1. cubic Zn₃N₂, Cd at the Zn position, site fraction 1/24: r2SCAN+D4 (remark: doubtful: it includes the strain energy of another functional's geometry) ΔE_sub 1.13 eV
2. Y5Bi4Se (I4/m): DFT-PBEsol atomic volume 28.9 A^3/atom